Computed values

scalar-relativistic PBE0 gives an isolated pair of neutral F and Re atoms (lowest electronic state found, head-on collision, by centre-of-mass energy) (remark: not checked against measurements; lacks spin-orbit coupling, which matters here) a minimum interatomic separation R_min in a collision at 1 eV of 1.446 Å, a minimum interatomic separation R_min in a collision at 3 eV of 1.399 Å, a minimum interatomic separation R_min in a collision at 10 eV of 1.275 Å, a minimum interatomic separation R_min in a collision at 30 eV of 1.108 Å and a minimum interatomic separation R_min in a collision at 100 eV of 0.892 Å.

scalar-relativistic MP2 predicts that the Na + Hg system (two neutral atoms in free space) (lowest-energy electronic solution found, head-on encounter, energy as ECM) (remark: not checked against measurements) has a minimum interatomic separation R_min in a collision at 1 eV of 2.277 Å, a minimum interatomic separation R_min in a collision at 3 eV of 1.965 Å, a minimum interatomic separation R_min in a collision at 10 eV of 1.619 Å, a minimum interatomic separation R_min in a collision at 30 eV of 1.327 Å, a minimum interatomic separation R_min in a collision at 100 eV of 1.035 Å and a minimum interatomic separation R_min in a collision at 300 eV of 0.781 Å.

scalar-relativistic r2SCAN predicts that the He + Ag system (two neutral atoms in free space) (lowest-energy electronic solution found, head-on encounter, energy as ECM) (remark: not checked against measurements) has a minimum interatomic separation R_min in a collision at 1 eV of 1.715 Å, a minimum interatomic separation R_min in a collision at 3 eV of 1.408 Å, a minimum interatomic separation R_min in a collision at 10 eV of 1.125 Å, a minimum interatomic separation R_min in a collision at 30 eV of 0.883 Å, a minimum interatomic separation R_min in a collision at 100 eV of 0.632 Å and a minimum interatomic separation R_min in a collision at 300 eV of 0.4439 Å.

scalar-relativistic r2SCAN gives an isolated pair of neutral P and Pt atoms (lowest electronic state found, head-on collision, by centre-of-mass energy) (remark: not checked against measurements) a minimum interatomic separation R_min in a collision at 300 eV of 0.820 Å, a minimum interatomic separation R_min in a collision at 1000 eV of 0.584 Å and a minimum interatomic separation R_min in a collision at 3000 eV of 0.4104 Å.

scalar-relativistic PBE0 gives a single gas-phase pair of neutral V atoms (lowest-energy electronic solution found, head-on encounter, energy as ECM) (remark: not checked against measurements) a minimum interatomic separation R_min in a collision at 1000 eV of 0.4997 Å and a minimum interatomic separation R_min in a collision at 3000 eV of 0.3344 Å.

scalar-relativistic LDA gives the F + Br system (two neutral atoms in free space) (lowest-energy electronic solution found, head-on encounter, energy as ECM) (remark: not checked against measurements) a minimum interatomic separation R_min in a collision at 1000 eV of 0.4288 Å and a minimum interatomic separation R_min in a collision at 3000 eV of 0.2802 Å.

scalar-relativistic CCSD(T) gives the V + Pb system (two neutral atoms in free space) (lowest-energy electronic solution found, head-on encounter, energy as ECM) (remark: not checked against measurements; lacks spin-orbit coupling, which matters here; less sure, as one determinant describes the pair poorly) a minimum interatomic separation R_min in a collision at 10 eV of 1.714 Å.

scalar-relativistic ωB97M-V gives the Lu + Os system (two neutral atoms in free space) (lowest-energy electronic solution found, head-on encounter, energy as ECM) (remark: not checked against measurements; lacks spin-orbit coupling, which matters here) a minimum interatomic separation R_min in a collision at 1 eV of 1.824 Å, a minimum interatomic separation R_min in a collision at 3 eV of 1.746 Å, a minimum interatomic separation R_min in a collision at 10 eV of 1.589 Å, a minimum interatomic separation R_min in a collision at 30 eV of 1.411 Å and a minimum interatomic separation R_min in a collision at 100 eV of 1.186 Å.

scalar-relativistic MP2 gives the Sb + Bi system (two neutral atoms in free space) (lowest-energy electronic solution found, head-on encounter, energy as ECM) (remark: not checked against measurements; lacks spin-orbit coupling, which matters here) a minimum interatomic separation R_min in a collision at 1 eV of 2.072 Å, a minimum interatomic separation R_min in a collision at 3 eV of 1.990 Å, a minimum interatomic separation R_min in a collision at 10 eV of 1.817 Å, a minimum interatomic separation R_min in a collision at 30 eV of 1.589 Å and a minimum interatomic separation R_min in a collision at 100 eV of 1.303 Å.

scalar-relativistic Hartree-Fock gives the B + Zr system (two neutral atoms in free space) (lowest-energy electronic solution found, head-on encounter, energy as ECM) (remark: not checked against measurements) a minimum interatomic separation R_min in a collision at 1000 eV of 0.3767 Å and a minimum interatomic separation R_min in a collision at 3000 eV of 0.2306 Å.

scalar-relativistic r2SCAN gives the F + Rb system (two neutral atoms in free space) (lowest-energy electronic solution found, head-on encounter, energy as ECM) (remark: not checked against measurements) a minimum interatomic separation R_min in a collision at 1 eV of 1.550 Å, a minimum interatomic separation R_min in a collision at 3 eV of 1.483 Å, a minimum interatomic separation R_min in a collision at 10 eV of 1.324 Å, a minimum interatomic separation R_min in a collision at 30 eV of 1.104 Å, a minimum interatomic separation R_min in a collision at 100 eV of 0.864 Å and a minimum interatomic separation R_min in a collision at 300 eV of 0.658 Å.

scalar-relativistic ωB97M-V predicts that the Si + Y system (two neutral atoms in free space) (lowest-energy electronic solution found, head-on encounter, energy as ECM) (remark: not checked against measurements) has a minimum interatomic separation R_min in a collision at 1000 eV of 0.516 Å and a minimum interatomic separation R_min in a collision at 3000 eV of 0.3405 Å.

scalar-relativistic MP2 gives the Cl + Re system (two neutral atoms in free space) (lowest-energy electronic solution found, head-on encounter, energy as ECM) (remark: not checked against measurements; lacks spin-orbit coupling, which matters here) a minimum interatomic separation R_min in a collision at 1 eV of 1.720 Å, a minimum interatomic separation R_min in a collision at 3 eV of 1.657 Å, a minimum interatomic separation R_min in a collision at 10 eV of 1.516 Å, a minimum interatomic separation R_min in a collision at 30 eV of 1.309 Å and a minimum interatomic separation R_min in a collision at 100 eV of 1.057 Å.

scalar-relativistic LDA gives an isolated pair of neutral Be and Si atoms (lowest electronic state found, head-on collision, by centre-of-mass energy) (remark: not checked against measurements) a minimum interatomic separation R_min in a collision at 1000 eV of 0.2397 Å and a minimum interatomic separation R_min in a collision at 3000 eV of 0.1272 Å.

scalar-relativistic ωB97M-V predicts that the Ag + Re system (two neutral atoms in free space) (lowest-energy electronic solution found, head-on encounter, energy as ECM) (remark: not checked against measurements; lacks spin-orbit coupling, which matters here) has a minimum interatomic separation R_min in a collision at 1 eV of 2.166 Å, a minimum interatomic separation R_min in a collision at 3 eV of 2.003 Å, a minimum interatomic separation R_min in a collision at 10 eV of 1.757 Å, a minimum interatomic separation R_min in a collision at 30 eV of 1.489 Å and a minimum interatomic separation R_min in a collision at 100 eV of 1.204 Å.

scalar-relativistic r2SCAN predicts that the Na + Al system (two neutral atoms in free space) (lowest-energy electronic solution found, head-on encounter, energy as ECM) (remark: not checked against measurements) has a minimum interatomic separation R_min in a collision at 1 eV of 2.076 Å, a minimum interatomic separation R_min in a collision at 3 eV of 1.776 Å, a minimum interatomic separation R_min in a collision at 10 eV of 1.359 Å, a minimum interatomic separation R_min in a collision at 30 eV of 1.046 Å, a minimum interatomic separation R_min in a collision at 100 eV of 0.787 Å and a minimum interatomic separation R_min in a collision at 300 eV of 0.568 Å.

scalar-relativistic CCSD(T) gives the In + Os system (two neutral atoms in free space) (lowest-energy electronic solution found, head-on encounter, energy as ECM) (remark: not checked against measurements; lacks spin-orbit coupling, which matters here; less sure, as one determinant describes the pair poorly) a minimum interatomic separation R_min in a collision at 1 eV of 2.059 Å, a minimum interatomic separation R_min in a collision at 3 eV of 1.956 Å and a minimum interatomic separation R_min in a collision at 30 eV of 1.528 Å.

scalar-relativistic LDA predicts that the Ca + In system (two neutral atoms in free space) (lowest-energy electronic solution found, head-on encounter, energy as ECM) (remark: not checked against measurements) has a minimum interatomic separation R_min in a collision at 1 eV of 2.225 Å, a minimum interatomic separation R_min in a collision at 3 eV of 2.023 Å, a minimum interatomic separation R_min in a collision at 10 eV of 1.720 Å, a minimum interatomic separation R_min in a collision at 30 eV of 1.420 Å, a minimum interatomic separation R_min in a collision at 100 eV of 1.100 Å and a minimum interatomic separation R_min in a collision at 300 eV of 0.832 Å.

scalar-relativistic LDA predicts that the Br + Y system (two neutral atoms in free space) (lowest-energy electronic solution found, head-on encounter, energy as ECM) (remark: not checked against measurements) has a minimum interatomic separation R_min in a collision at 1000 eV of 0.624 Å and a minimum interatomic separation R_min in a collision at 3000 eV of 0.445 Å.

scalar-relativistic MP2 gives the F + Ne system (two neutral atoms in free space) (lowest-energy electronic solution found, head-on encounter, energy as ECM) (remark: not checked against measurements) a minimum interatomic separation R_min in a collision at 1 eV of 1.695 Å, a minimum interatomic separation R_min in a collision at 3 eV of 1.456 Å, a minimum interatomic separation R_min in a collision at 10 eV of 1.194 Å, a minimum interatomic separation R_min in a collision at 30 eV of 0.901 Å, a minimum interatomic separation R_min in a collision at 100 eV of 0.645 Å and a minimum interatomic separation R_min in a collision at 300 eV of 0.4659 Å.

scalar-relativistic Hartree-Fock gives the Cs + W system (two neutral atoms in free space) (lowest-energy electronic solution found, head-on encounter, energy as ECM) (remark: not checked against measurements) a minimum interatomic separation R_min in a collision at 300 eV of 1.026 Å, a minimum interatomic separation R_min in a collision at 1000 eV of 0.761 Å and a minimum interatomic separation R_min in a collision at 3000 eV of 0.559 Å.

scalar-relativistic PBE0 gives the Sn + I system (two neutral atoms in free space) (lowest-energy electronic solution found, head-on encounter, energy as ECM) (remark: not checked against measurements) a minimum interatomic separation R_min in a collision at 1 eV of 2.089 Å, a minimum interatomic separation R_min in a collision at 3 eV of 2.002 Å, a minimum interatomic separation R_min in a collision at 10 eV of 1.818 Å, a minimum interatomic separation R_min in a collision at 30 eV of 1.572 Å, a minimum interatomic separation R_min in a collision at 100 eV of 1.265 Å and a minimum interatomic separation R_min in a collision at 300 eV of 1.006 Å.

scalar-relativistic r2SCAN predicts that the Y + Cd system (two neutral atoms in free space) (lowest-energy electronic solution found, head-on encounter, energy as ECM) (remark: not checked against measurements) has a minimum interatomic separation R_min in a collision at 1000 eV of 0.687 Å and a minimum interatomic separation R_min in a collision at 3000 eV of 0.4841 Å.

scalar-relativistic MP2 gives an isolated pair of neutral He and Nb atoms (lowest electronic state found, head-on collision, by centre-of-mass energy) (remark: not checked against measurements) a minimum interatomic separation R_min in a collision at 1 eV of 1.604 Å, a minimum interatomic separation R_min in a collision at 3 eV of 1.399 Å, a minimum interatomic separation R_min in a collision at 10 eV of 1.153 Å, a minimum interatomic separation R_min in a collision at 30 eV of 0.904 Å, a minimum interatomic separation R_min in a collision at 100 eV of 0.639 Å and a minimum interatomic separation R_min in a collision at 300 eV of 0.4422 Å.